Within HSE06, Ga5PAs3Sb (Imm2, no. 44) is found to have a calculated bandgap energy of 1.12 eV. Within HISS, a neutral Pd-on-P antisite (4-fold site) in Ca2Pt2Pd2P3 (I-4m2) (36-atom cell) is found to have an average DOS within approximately ±0.4 eV of the Fermi level of 0.248 states/eV per atom.